Simulation summary

r2SCAN + Boltzmann transport gives Ni/Si-terminated L12 Ni3Si(100) with a flat, clean surface (primitive surface cell) (remark: this method missed its lab check on pure metals) a diffuseness 1 - p of electron scattering (share of drift momentum lost, 0 if specular) of 0.016, an added resistivity times thickness per surface of a thick film of 0.51 μΩ cm nm, a diffuseness 1 - p of electron scattering (share of drift momentum lost, 0 if specular) (before relaxation) of 0.007 and an added resistivity times thickness per surface of a thick film (if it were fully diffuse) of 32.96 μΩ cm nm.
LAK + Boltzmann transport predicts that Ru(10-10) surface of hcp Ru with one chemisorbed Ta atom per cell (termination with d₁₂ = 0.78 Å as cut, surface area per cell 92 Å²) (remark: the same calculation in r2SCAN missed its lab check) has a diffuseness 1 - p of electron scattering (share of drift momentum lost, 0 if specular) of 0.727, an added resistivity times thickness per surface of a thick film (averaged over current directions) of 4.91 μΩ cm nm, an added resistivity times thickness per surface of a thick film (current along [1-210]) of 6.28 μΩ cm nm, an added resistivity times thickness per surface of a thick film (current along [0001]) of 3.54 μΩ cm nm, a diffuse-scattering cross-section per defect of 25.0 Å² and a rise in resistivity times thickness over the clean surface's, scaled to one defect per nm² of 1.69 μΩ cm nm.
r2SCAN + Boltzmann transport predicts that Pmmn Cu3Al(100) with a flat, clean surface (92 Å² surface cell, with the a axis shorter than b) (remark: this method missed its lab check on pure metals) has a diffuseness 1 - p of electron scattering (share of drift momentum lost, 0 if specular) of 0.105, an added resistivity times thickness per surface of a thick film (averaged over current directions) of 1.76 μΩ cm nm, an added resistivity times thickness per surface of a thick film (current along [001]) of 1.38 μΩ cm nm, an added resistivity times thickness per surface of a thick film (current along [010]) of 2.14 μΩ cm nm, a diffuseness 1 - p of electron scattering (share of drift momentum lost, 0 if specular) (before relaxation) of 0.104 and an added resistivity times thickness per surface of a thick film (if it were fully diffuse) of 16.73 μΩ cm nm.
r2SCAN + Boltzmann transport gives fcc Rh(100) with a thin Si3N4 capping layer generated by melt-quench (48 atoms/nm² layer, averaged over 2 samples, 116 Å² surface cell) (remark: this method missed its lab check; a learned potential made the layer) a diffuseness 1 - p of electron scattering (share of drift momentum lost, 0 if specular) of 0.858 and an added resistivity times thickness per surface of a thick film of 5.71 μΩ cm nm.
LAK + Boltzmann transport predicts that the IrAl(110) substrate (structure type CsCl) with a thin liquid-quenched Ru film on top (32 atoms/nm² layer, averaged over 2 samples, 101 Å² surface cell) (remark: the same calculation in r2SCAN missed its lab check on pure metals; a learned potential made the layer; so thin a layer can crystallize, which makes the result depend on the cell; a wider cell would probably scatter more) has a diffuseness 1 - p of electron scattering (share of drift momentum lost, 0 if specular) of 0.348, an added resistivity times thickness per surface of a thick film (averaged over current directions) of 16.99 μΩ cm nm, an added resistivity times thickness per surface of a thick film (current along [001]) of 4.74 μΩ cm nm and an added resistivity times thickness per surface of a thick film (current along [1-10]) of 29.60 μΩ cm nm.
r2SCAN + Boltzmann transport gives Si-terminated fluorite CoSi2(111) with one adsorbed Si atom per cell (slab cut with (Co) as the second layer, 0.77 Å beneath the top one, surface area per cell 147 Å²) (remark: this method missed its lab check on pure metals) a diffuseness 1 - p of electron scattering (share of drift momentum lost, 0 if specular) of 0.473, an added resistivity times thickness per surface of a thick film of 8.93 μΩ cm nm, a diffuse-scattering cross-section per defect of 23.4 Å² and a rise in resistivity times thickness over the clean surface's, scaled to one defect per nm² of 4.41 μΩ cm nm.
r2SCAN + Boltzmann transport predicts that H adatom on bcc Mo(100), one per surface cell (A = 159 Å² per surface cell) (remark: this method missed its lab check; the bare face reconstructs in this cell) has a diffuseness 1 - p of electron scattering (share of drift momentum lost, 0 if specular) of 0.677, an added resistivity times thickness per surface of a thick film of 8.67 μΩ cm nm, a diffuse-scattering cross-section per defect of 7.1 Å² and a rise in resistivity times thickness over the clean surface's, scaled to one defect per nm² of 0.91 μΩ cm nm.
LAK + Boltzmann transport predicts that (100)-oriented cubic A15 Mo3Si with one Cl* adsorbate per cell on its Mo/Si terminating plane (A = 95 Å² per surface cell) (remark: the same calculation in r2SCAN missed its lab check on pure metals) has a diffuseness 1 - p of electron scattering (share of drift momentum lost, 0 if specular) of 0.325, an added resistivity times thickness per surface of a thick film (averaged over current directions) of 6.55 μΩ cm nm, an added resistivity times thickness per surface of a thick film (current along the less resistive of two perpendicular surface axes) of 6.54 μΩ cm nm, an added resistivity times thickness per surface of a thick film (current along the more resistive of two perpendicular surface axes) of 6.57 μΩ cm nm, a diffuse-scattering cross-section per defect of 21.5 Å² and a rise in resistivity times thickness over the clean surface's, scaled to one defect per nm² of 4.33 μΩ cm nm.
LAK + Boltzmann transport predicts that Ni-terminated fluorite NiSi2(100) with a flat, clean surface ((1×1) surface cell) (remark: the same calculation in r2SCAN missed its lab check on pure metals) has a diffuseness 1 - p of electron scattering (share of drift momentum lost, 0 if specular) of 0.105, an added resistivity times thickness per surface of a thick film of 2.22 μΩ cm nm, a diffuseness 1 - p of electron scattering (share of drift momentum lost, 0 if specular) (before relaxation) of 0.225 and an added resistivity times thickness per surface of a thick film (if it were fully diffuse) of 21.13 μΩ cm nm.
PBEsol with spin–orbit coupling + Boltzmann transport predicts that PtSi(010), MnP structure type, smooth bare surface ((1×1) surface cell) (remark: the same calculation in r2SCAN missed its lab check on pure metals) has a diffuseness 1 - p of electron scattering (share of drift momentum lost, 0 if specular) of 0.296, an added resistivity times thickness per surface of a thick film (averaged over current directions) of 8.21 μΩ cm nm, an added resistivity times thickness per surface of a thick film (current along [100]) of 10.35 μΩ cm nm, an added resistivity times thickness per surface of a thick film (current along [001]) of 6.04 μΩ cm nm, a diffuseness 1 - p of electron scattering (share of drift momentum lost, 0 if specular) (before relaxation) of 0.301 and an added resistivity times thickness per surface of a thick film (if it were fully diffuse) of 27.76 μΩ cm nm.
LAK + Boltzmann transport predicts that ZrAl(001), CrB structure type, smooth bare surface ((1×1) surface cell) (remark: the same calculation in r2SCAN missed its lab check on pure metals) has a diffuseness 1 - p of electron scattering (share of drift momentum lost, 0 if specular) of 0.052, an added resistivity times thickness per surface of a thick film (averaged over current directions) of 1.16 μΩ cm nm, an added resistivity times thickness per surface of a thick film (current along [100]) of 0.36 μΩ cm nm, an added resistivity times thickness per surface of a thick film (current along [010]) of 1.95 μΩ cm nm, a diffuseness 1 - p of electron scattering (share of drift momentum lost, 0 if specular) (before relaxation) of 0.064 and an added resistivity times thickness per surface of a thick film (if it were fully diffuse) of 22.42 μΩ cm nm.
LAK + Boltzmann transport predicts that CsCl-type RhAl(110) + 1 adsorbed Ta atom per cell (A = 100 Å² per surface cell) (remark: the same calculation in r2SCAN missed its lab check on pure metals; a wider cell would probably scatter more) has a diffuseness 1 - p of electron scattering (share of drift momentum lost, 0 if specular) of 0.339, an added resistivity times thickness per surface of a thick film (averaged over current directions) of 9.94 μΩ cm nm, an added resistivity times thickness per surface of a thick film (current along [001]) of 12.63 μΩ cm nm, an added resistivity times thickness per surface of a thick film (current along [1-10]) of 7.29 μΩ cm nm, a diffuse-scattering cross-section per defect of 24.1 Å² and a rise in resistivity times thickness over the clean surface's, scaled to one defect per nm² of 7.05 μΩ cm nm.